DFT results

The etch step (*O)SiCl3 + HCl(g) + H2O(g) → *OH + H2O(g) + SiCl4(g) (HCl breaking the last Si-O back bond, with H2O as the proton's relay; once the site has reacted with 1 HCl) on α-quartz SiO2(0001) slab at a geminal hydroxyl coverage of 9.7 OH/nm² (1.44 nm² cell) was studied in HSE06-D3(BJ)//r²SCAN+rVV10 with a ωB97M-V cluster correction (remark: r2SCAN+rVV10 missed its lab check on barriers; a lower adsorbed state, with the proton already passed, may exist), where its activation energy Ea with respect to the adsorbed reactant state equals 1.28 eV.